Formula & Space group & Case & Theory & Remark & Substitution energy [eV] \\
\hline
Al3Sr3Ge2SbO14 & P321 & silver at the strontium position, sublattice concentration 1/6 & DFT (PBEsol) & - & 8.23 \\
infinite-layer CuCaO2 & - & niobium at the calcium position, sublattice concentration 1/8 & r²SCAN+rVV10 & doubtful & 0.78 \\
orthorhombic perovskite scandium aluminate & - & sulfur at the oxygen position (site 2 of 2), sublattice concentration 1/24 & hybrid DFT (HSE06) & - & 5.63 \\
Ru3HfSc2 & P-3m1 & palladium at the ruthenium position (next to 1 Hf and 7 Sc), sublattice concentration 1/18 & hybrid DFT (HSE06) & doubtful: it includes the strain energy of another functional's geometry & -1.15 \\
Al3Sc4N7 & C2/m & cadmium at the aluminum position (site 1 of 2), sublattice concentration 1/9 & DFT (r2SCAN) & - & 5.31 \\
Cu6TiGeSe8 & I-4m2 & iodine at the selenium position (next to 3 Cu and 1 Ti), sublattice concentration 1/16 & hybrid DFT (HSE06) & doubtful: it includes the strain energy of another functional's geometry & -0.36 \\
Hf2Ge & I4/mcm & gallium at the germanium position, sublattice concentration 1/8 & r²SCAN+SOC & doubtful: it includes the strain energy of another functional's geometry & 0.58 \\
PdYAs & P4/nmm & phosphorus at the arsenic position, sublattice concentration 1/8 & hybrid DFT (HSE06) & - & -0.01 \\
PdCs2S2 & Immm & chlorine at the sulfur position, sublattice concentration 1/14 & DFT (r2SCAN) & - & -0.15 \\
Al3GaB2P6 & C2 & arsenic at the phosphorus position (next to 2 Al and 2 B), sublattice concentration 1/18 & optB86b-vdW & doubtful: it includes the strain energy of another functional's geometry & 0.43 \\
AlGaBAs3 & Pm & silicon at the arsenic position (site 6 of 6), sublattice concentration 1/24 & OFR2 & doubtful: it includes the strain energy of another functional's geometry & 0.88 \\
BiIO4 & Pca21 & Se substituting for O (site 2 of 4), 1 in 16 & r²SCAN+D3(BJ) & - & 2.87 \\
CuCo3LaC & P6/mmm & germanium at the carbon position, sublattice concentration 1/6 & PET-OMAD-S (machine-learned potential) & - & 1.22 \\
tetragonal silver indium selenide & - & cobalt at the indium position, sublattice concentration 1/8 & DFT (PBEsol) & - & 1.79 \\
γ-indium monoselenide & - & zinc at the selenium position (site 2 of 2), sublattice concentration 1/14 & r²SCAN+rVV10 & doubtful & 3.30 \\
Zr2Hf2C3O & R-3m & sulfur at the oxygen position, sublattice concentration 1/4 & MACE-MPA-0 (machine-learned potential) & - & 2.74 \\
AlB2-type hafnium diboride & - & fluorine at the boron position, sublattice concentration 1/16 & DFT (r2SCAN) & - & 3.24 \\
Y4Pd2Ag & R-3m & Cd substituting for Pd, 1 in 8 & r²SCAN+rVV10 & doubtful: it includes the strain energy of another functional's geometry & 1.14 \\
VPt3 & Pm-3m & Sc substituting for Pt, 1 in 24 & DFT (r2SCAN) & doubtful: it includes the strain energy of another functional's geometry & -1.39 \\
tetragonal STO & - & bismuth at the strontium position, sublattice concentration 1/8 & WC & doubtful: it includes the strain energy of another functional's geometry & 5.84 \\
gamma-MoC & P-6m2 & Ge substituting for Mo, 1 in 18 & DFT (PBEsol) & - & 4.93 \\
Y8Sb3Te4S & R-3m & tin at the antimony position, sublattice concentration 1/6 & DFT (r2SCAN) & - & 0.82 \\
Ga2Ir2La & I4/mmm & germanium at the gallium position, sublattice concentration 1/10 & hybrid DFT (HSE06) & - & -0.37 \\
CoHf6Se2 & P31m & bromine at the selenium position, sublattice concentration 1/6 & rev-vdW-DF2 & doubtful: it includes the strain energy of another functional's geometry & 2.07 \\